Simulation summary

Crystal & Case & Theory & Remark & Quadrupole coupling C_Q of ¹¹⁵In [MHz] & Field-gradient asymmetry η \\
\hline
amorphous In-Ga-Zn oxide (In:Ga:Zn = 3:1:2) & In atom (neighbours O at 2.08, 2.13, 2.27, 2.29 and 2.32 Å; H at 1.95 Å; nearest metal Zn at 3.18 Å; 1.95 Å from the defect) at an O vacancy holding one H (charge +1; as H on metal; the missing O was bonded to 4 In; nearest metals In at 2.1 Å, In at 2.3 Å, In at 2.3 Å, In at 2.5 Å and Ga at 3.5 Å) & LAK on r²SCAN geometries & such values missed their lab check, which had only other elements; a learned potential made the glass & 254 & 0.70 \\